{"compound": "alpha-cesium chloride", "system": "Se replacing Cl, 1 in 16", "method": "GGA-PBE", "net magnetic moment of the simulation cell (spin only) [μ_B]": 1, "maximum local spin moment [μ_B]": 0.486}
{"compound": "LiNbO3-type manganese titanate", "system": "neutral missing Ti atom, 40-atom cell", "method": "GGA-PBE", "remark": "doubtful: the moment doesn't fit the electron count, so bands are partly filled on this k-mesh", "net magnetic moment of the simulation cell (spin only) [μ_B]": 1.835, "maximum local spin moment [μ_B]": 4.269}
{"compound": "hexagonal ordered In0.5Ga0.5S", "space_group": "P-6m2, no. 187", "system": "neutral missing Ga atom, 32-atom cell", "method": "PBE+D3(BJ)", "remark": "doubtful: the moment doesn't fit the electron count, so bands are partly filled on this k-mesh", "net magnetic moment of the simulation cell (spin only) [μ_B]": 0.501, "maximum local spin moment [μ_B]": 0.045}
{"compound": "WS2", "system": "P substituting for S in a sheet, 1 in 24", "method": "GGA-PBEsol", "remark": "doubtful: the moment doesn't fit the electron count, so bands are partly filled on this k-mesh", "net magnetic moment of the simulation cell (spin only) [μ_B]": 0.507, "maximum local spin moment [μ_B]": 0.062}
{"compound": "orthorhombic ordered Hf0.25Zr0.75O2", "space_group": "Amm2, no. 38", "system": "Nb replacing Zr (site 2 of 2), 1 in 6", "method": "mBJ", "net magnetic moment of the simulation cell (spin only) [μ_B]": 1, "maximum local spin moment [μ_B]": 0.905}
{"compound": "rhombohedral InYN2", "space_group": "R-3m, no. 166", "system": "neutral missing N atom, 28-atom cell", "method": "r²SCAN", "net magnetic moment of the simulation cell (spin only) [μ_B]": 1.005, "maximum local spin moment [μ_B]": 0.078}
{"compound": "theta-alumina", "system": "neutral H interstitial, 30-atom cell", "method": "BLYP", "net magnetic moment of the simulation cell (spin only) [μ_B]": 1, "maximum local spin moment [μ_B]": 0.510}
{"compound": "rhombohedral boron nitride", "system": "neutral missing N atom, 50-atom cell", "method": "r2SCAN+rVV10", "net magnetic moment of the simulation cell (spin only) [μ_B]": 1, "maximum local spin moment [μ_B]": 0.047}